Within HSE06 on r2SCAN geometries, a Zn atom (bonded to 5 O; to 4 O without the defect; 3.61 Å from the defect) at an O vacancy (charge 0; the missing O was bonded to 2 In and 1 Ga; nearest metals Ga at 1.1 Å, In at 2.0 Å, In at 3.0 Å, Zn at 3.2 Å and In at 3.6 Å) in non-crystalline InGaZnO4 formed by cooling at 270 kelvin per picosecond (remark: such values missed their lab check; a learned potential made the glass; includes a lasting rearrangement of the glass) is found to have an electric quadrupole interaction constant C_Q(⁶⁷Zn) of 12.1 MHz.